{"formula": "S₅Te₂Zn₇", "sg": "#160", "xc": "HSE06", "mean electron effective mass [m_e]": 0.18}
{"formula": "Ag₂Se₂Sr", "sg": "#164", "xc": "SCAN", "mean electron effective mass [m_e]": 0.13}
{"formula": "Li2O", "sg": "Fm-3m", "xc": "r2SCAN", "mean electron effective mass [m_e]": 0.51}
{"formula": "S₂SbScTe", "sg": "#8", "xc": "rVV10", "mean electron effective mass [m_e]": 0.81}
{"formula": "Ag₃BrSe₃Te", "sg": "#160", "xc": "TASK", "mean electron effective mass [m_e]": 0.23}
{"formula": "BeS₂Se₂Zn₃", "sg": "#38", "xc": "MGGAC", "mean electron effective mass [m_e]": 0.28}
{"formula": "BaC₃Cd₂N₆", "sg": "#12", "xc": "BLYP", "remark": "doubtful", "mean electron effective mass [m_e]": 0.81}
{"formula": "La₂Na₂S₃Se", "sg": "#8", "xc": "r2SCAN+D3(BJ)-ATM", "remark": "doubtful", "mean electron effective mass [m_e]": 0.66}
{"formula": "Sr2LaBiO6", "sg": "R-3", "xc": "r2SCAN+rVV10", "mean electron effective mass [m_e]": 0.68}
{"formula": "Cu₂S₄SiSr", "sg": "#121", "xc": "WC", "mean electron effective mass [m_e]": 0.25}
{"formula": "AlCOY", "sg": "#186", "xc": "vdW-DF2", "mean electron effective mass [m_e]": 0.54}
{"formula": "AsMg₄N₆P", "sg": "#8", "xc": "r2SCAN+D3(BJ)", "mean electron effective mass [m_e]": 0.35}
{"formula": "AsKLi₂", "sg": "#160", "xc": "MS0", "mean electron effective mass [m_e]": 0.25}
{"formula": "H₂ILa", "sg": "#166", "xc": "rVV10", "mean electron effective mass [m_e]": 2.07}
{"formula": "AgAlCa₂Te₄", "sg": "#121", "xc": "LDA", "mean electron effective mass [m_e]": 0.20}
{"formula": "Al₃GaIn₄P₈", "sg": "#119", "xc": "r2SCAN", "mean electron effective mass [m_e]": 0.20}
{"formula": "CaHgO₂", "sg": "#194", "xc": "MS0", "mean electron effective mass [m_e]": 0.60}
{"formula": "GaAlNSb", "sg": "Cc", "xc": "TM", "mean electron effective mass [m_e]": 0.10}
{"formula": "ordered Ca₀.₂₅Sr₀.₇₅S", "sg": "#123", "xc": "LDA", "remark": "doubtful", "mean electron effective mass [m_e]": 0.39}
{"formula": "BiKO₆Zr₂", "sg": "#99", "xc": "r2SCAN", "mean electron effective mass [m_e]": 1.42}
{"formula": "CuLi₅O₄", "sg": "#12", "xc": "LDA+U", "mean electron effective mass [m_e]": 1.13}
{"formula": "C₆In₃LuN₁₂", "sg": "#146", "xc": "HSE06", "mean electron effective mass [m_e]": 0.85}
{"formula": "AgHg2GaTe4", "sg": "I-42m", "xc": "HSEsol", "mean electron effective mass [m_e]": 0.04}
{"formula": "AuCu₂PS₄", "sg": "#121", "xc": "PBEsol", "mean electron effective mass [m_e]": 0.15}
{"formula": "AgCaSbSr", "sg": "#216", "xc": "HLE17", "remark": "doubtful: the gap is so narrow that the bands may be inverted", "mean electron effective mass [m_e]": 0.21}
{"formula": "HK₂RbTe", "sg": "#123", "xc": "mBJ", "mean electron effective mass [m_e]": 0.54}
{"formula": "Ge₂LaO₈Ta", "sg": "#119", "xc": "SCAN", "mean electron effective mass [m_e]": 0.43}
{"formula": "MgO₂Tl₂", "sg": "#166", "xc": "r2SCAN+D3(BJ)", "mean electron effective mass [m_e]": 0.33}
{"formula": "Ag₄Mg₂S₃Se₅Si₂", "sg": "#1", "xc": "PBEsol", "mean electron effective mass [m_e]": 0.16}
{"formula": "Be₂Br₅ClCs₂", "sg": "#8", "xc": "PBEsol", "mean electron effective mass [m_e]": 0.34}
{"formula": "Li5InO4", "sg": "P2/m", "xc": "r2SCAN", "mean electron effective mass [m_e]": 0.52}
{"formula": "AlIn₂N₄Sc", "sg": "#65", "xc": "LDA", "remark": "doubtful", "mean electron effective mass [m_e]": 0.25}